{"formula": "Ga4TeSe2S", "sg": "P3m1", "case": "biaxial ε_∥ = -4.5%, (0001) plane", "xc": "GW (G0W0 from PBE)", "calculated minimum direct band gap [eV]": 1.384}